Formula	Symmetry	Case	Theory	Result
Sr3CoFe2O6	P4/mmm	-	PET-OMat-S (machine-learned potential)	shear modulus (VRH average) 52.95 GPa; Hill-averaged Young's modulus 133.3 GPa; elastic constant C11 188.6 GPa; elastic constant C12 104.5 GPa; elastic constant C13 34.36 GPa; elastic constant C33 138.4 GPa
Sr2ZrNbO6 (strontium zirconium niobium oxide)	P4/mmm, No. 123	pressurized to 3 GPa	DFT-PBE	density of states within about 0.2 eV of the Fermi energy 0.209 states/eV per atom